DFT results

Formula & Symmetry & System & Functional & Maximum stable charge state, q_max [e] & Lowest stable defect charge state [e] \\
\hline
Ga7AlAs8 & F-43m & ruthenium replacing gallium, ordered-alloy cell, site 4a, As coordination number 4, mean interatomic distance to these As atoms 2.46 Å & hybrid DFT (HSE06) & 1 & -1 \\